One impact of a neutral 15 eV He atom on bare W(100) (incident along the normal, on a line that passes 1.87 Å from W at the top and 0.60 Å from W 1.5 Å below the top, slab at 0 K, depths below the host's highest atom, negative above it) was studied in r2SCAN molecular dynamics (remark: one trajectory, not a mean), where its gain in potential energy (at 89.5 fs) equals 0.69 eV.
One impact of a neutral 5 eV Cl atom on p(2×2)-reconstructed clean Si(100) with buckled dimers (incident along the normal, on a line that passes 1.79 Å from Si at the top and 0.84 Å from Si 1.4 Å below the top, slab at 0 K, depths below the host's highest atom, negative above it) was studied in r2SCAN molecular dynamics (remark: one trajectory, not a mean), where its gain in potential energy (at 59.3 fs) equals -0.90 eV, its gain in potential energy (at 80.6 fs) equals -0.29 eV, its gain in potential energy (at 109.8 fs) equals 2.40 eV, its gain in potential energy (at 151.8 fs) equals 3.06 eV, its gain in potential energy (at 193.8 fs) equals 1.17 eV and its gain in potential energy (at 235.8 fs) equals 0.14 eV.
The recoil ejection of O from the surface of clean MgO(100) (kick along the outward normal to the O atom, which has 5 O-Mg bonds to the surface and is outermost, 1.41 nm² cell at 0 K, one trajectory after a recoil of 11.16 eV) was studied in r2SCAN molecular dynamics, where its gain in potential energy (at 4.7 fs) equals 0.79 eV, its gain in potential energy (at 9.7 fs) equals 2.56 eV, its gain in potential energy (at 14.36 fs) equals 4.28 eV, its gain in potential energy (at 20.94 fs) equals 6.10 eV, its gain in potential energy (at 29.06 fs) equals 7.61 eV and its gain in potential energy (at 37.31 fs) equals 8.62 eV.
One impact of a neutral 6.8 eV Xe atom on clean (111) surface of platinum (incident at 45° from the normal, on a line that passes 1.31 Å from Pt at the top and 1.61 Å from Pt at the top, slab at 0 K, depths below the host's highest atom, negative above it) was studied in r2SCAN molecular dynamics (remark: one trajectory, not a mean), where its gain in potential energy (at 392.3 fs) equals 0.81 eV.